First-principles data

crystal & symmetry & case & functional & remark & result & experiment \\
\hline
CoNiCu3Al5 & P4mm & - & MS-B86bl & doubtful: it includes the strain energy of another functional's geometry & formation energy -0.43 eV per atom & - \\
BaNiCu2 & R3m & - & LDA & - & density of states within about 0.2 eV of the Fermi level 0.571 states/eV per atom; mean Fermi velocity 4.805 10⁵ m/s & - \\
BaFePtO6 & P-31c & spins ferromagnetic & r²SCAN-L & - & magnetic moment 0.24 μB per atom & - \\
CdCoSe2 & P-4m2 & - & r²SCAN+rVV10 & not the ground state & hole mass (harmonic mean over directions) 0.377 m_e; shear modulus (Hill average) 13.11 GPa; Young's modulus (Hill average) 33.89 GPa; elastic constant C11 64.06 GPa; elastic constant C12 32.59 GPa; elastic constant C13 22.97 GPa & - \\
NiAs-type BeSe & - & - & HISS & - & calculated band gap 1.33 eV & BeSe (F-43m): band gap 4.2 eV \\
Lu3Zn4Si2 & P-62m & - & AM05 & - & calculated band gap 0.00 eV & - \\
HfSn4S4Se6 & P3m1 & - & r²SCAN+rVV10 & - & volume 24.8 Å³ per atom & - \\
AgSe2O5 & C2/c & - & SevenNet-l3i5+D3(BJ) (machine-learned potential) & without LO-TO splitting & highest zone-center phonon 765 cm⁻¹ & - \\
Sc4CuZnGa2 & R-3m & - & PET-OMat-S (machine-learned potential) & - & bulk modulus 81 GPa & - \\
SrO2 & Pnma & under biaxial strain of +1.6% in the (001) plane & PBEsol & - & calculated band gap 2.59 eV & - \\
Cd3Hg2S4Te & Imm2 & - & HSE06 & - & formation energy -0.50 eV per atom & - \\
Nb4W2Si3Ge & Immm & - & r²SCAN+SOC & doubtful: it includes the strain energy of another functional's geometry & energy relative to the Amm2 order -0.763 meV/atom & - \\